We ran PET-OMat-S (machine-learned potential) on orthorhombic Cd4 S3 Se1 (space group #31) and found that its mean atomic volume is 27.1 Å3/atom.
When Li2MgBr4 (space group Cmmm) (+1.6% uniaxial strain along [010]) is calculated with DFT-LDA, the theoretical E_g^dir is 4.472 eV.
When tetragonal Br1 Cs2 F6 Fe1 (space group #139) (ferromagnetic configuration) is calculated with N12-SX, the theoretical VBM–CBM gap is 2.49 eV.
When monoclinic Cr1 I6 Mn2 (space group #12) is calculated with PBEsol+DMFT, the theoretical VBM–CBM gap is 1.18 eV.
When monoclinic Ba2 O6 Pb1 Te1 (space group #12) is calculated with TASK (remark: doubtful), the effective mass of electrons is 0.42 mₑ.
We ran MS-PBEl on rhombohedral Au1 Pd2 Sr4 (space group #160) (ordered R3m structure with 75% unlike-atom pairs) and found that its DOS near E_F (about ±0.4 eV) is 0.542 states/eV per atom.
We ran HSE06+D3 on triclinic S1 Se1 (space group #1) (biaxial ε_∥ = +1%, (001) plane) and found that its maximum first-shell bond length around sulfur is 2.207 angstrom and its lattice strain Δd/d_0 of the (001) planes is -0.111 %.
We ran DFT-LDA on hexagonal Al3 Ir2 Pd1 Zr3 (space group #189) (remark: doubtful: it includes the strain energy of another functional's geometry) and found that its formation enthalpy is -0.90 eV per atom.